Computed values

BEEF-vdW predicts that Co₂In₃Ni (space group P4/mmm, No. 123) has a magnetization M of 0.2 μB/atom.
DFT-HSE06 predicts that CoInRh₂ (space group Fm-3m, No. 225) has a magnetization M of 0.7 μB/atom.
LAK gives FeO₆Pb₂W (space group Fm-3m, No. 225) a magnetization M of 0.4 μB/atom.
TASK predicts that CCo₃Mg (space group Pm-3m, No. 221) (with the lattice vectors of Co₃ZnC) has a magnetization M of 0.2 μB/atom.
DFT-r2SCAN predicts that AuCrPd₄ (space group Pmmm, No. 47) has a magnetization M of 0.6 μB/atom.
DFT (LDA) gives Ce₂O₂Te (space group P-3m1, No. 164) a magnetization M of 0.4 μB/atom.
DD-r2SCANH gives A-Gd₂O₃ (shear strain of +2.25% between the [1-100] and [0001] directions) a magnetization M of 2.8 μB/atom.
PBEsol+SOC predicts that AgAl₂Co₂ (space group Cm, No. 8) has a magnetization M of 0.3 μB/atom.
PBEsol+SOC predicts that Co₃IrTa₂ (space group R-3m, No. 166) has a magnetization M of 0.3 μB/atom.
DFT-r2SCAN gives NbO₄Ti (space group I-4m2, No. 119) (+1% uniaxial strain parallel to [001]) a magnetization M of 0.1 μB/atom.
DFT (LDA) predicts that Fe₃Ni₂Pt (space group Cmmm, No. 65) has a magnetization M of 1.6 μB/atom.
optB86b-vdW gives LiNaNi₂O₄ (space group P-1, No. 2) a magnetization M of 0.3 μB/atom.
r2SCAN+rVV10 predicts that Co₂RuSi₂ (space group I4/mmm, No. 139) (+2% equibiaxial strain in (001)) has a magnetization M of 0.4 μB/atom.
DFT-r2SCAN predicts that Cl₅CoFSn (space group P1, No. 1) (at a pressure of 0.5 GPa) has a magnetization M of 0.4 μB/atom.
DFT-PBEsol gives YTiInGa (space group F-43m) (on the lattice of YScInGa) a magnetization M of 0.3 μB/atom.
DFT-HSE06 gives Br₄I₂Rb₂V (space group C2/m, No. 12) (remark: doubtful: the cell isn't fully relaxed) a magnetization M of 0.1 μB/atom.
DFT-HSE06 gives Sr2TiGaN (space group P4/mmm) a magnetization M of 0.2 μB/atom.
DFT-PBEsol predicts that L10 MnPt (+2.25% equibiaxial strain in (110)) has a magnetization M of 0.0 μB/atom.
Measurements on unstrained Fe0.25Ni0.75 (Pm-3m) find a saturation moment per atom of 1.22 μB (single crystal, 300 K, atomically ordered, volume magnetization). optB88-vdW predicts that awaruite (FeNi₃) (+2.4% equibiaxial strain in (001), other strain components zero) has a magnetization M of 1.2 μB/atom.
optB86b-vdW predicts that Cl₂CoO₂Sr₂ (space group I4/mmm, No. 139) has a magnetization M of 0.3 μB/atom.
AM05 predicts that Hf5Cr (space group P4/mmm) has a magnetization M of 0.4 μB/atom.
Experimentally, CrTe (P63/mmc) has a saturation moment per atom of 1.2 μB (extrapolated to 0 K). DFT-PBEsol predicts that NiAs-type CrTe has a magnetization M of 1.7 μB/atom.
DFT-PBEsol predicts that Al₂Co₃Mn (space group P4/mmm, No. 123) has a magnetization M of 0.7 μB/atom.
Experimentally, BiFeO3 (perovskite) has a saturation moment per atom of 0.01 μB (in a saturating field, 5 K, weak ferromagnetism of canted antiferromagnet, epitaxial film, SQUID magnetometry). mBJ predicts that rhombohedral BiFeO₃ (space group R3c, No. 161) has a magnetization M of 0.0 μB/atom.